Calculated properties

Q: What does LDA give for Sc4TeSe3Cl4 in Fmm2 (remark: doubtful: it includes the strain energy of another functional's geometry)?
A: The alloy formation enthalpy from the Pmmn parent compounds ScSeCl and ScTeCl is 10.61 meV/atom.